[HSE] ordered Ba0.5Sr0.5SO3 (#148): E_form = -2.17 eV per atom